Crystal	System	Theory	Electron affinity χ [eV]
half-Heusler TiRhSb (110)	film thickness 6.4 Å	hybrid DFT (HSE06)	3.9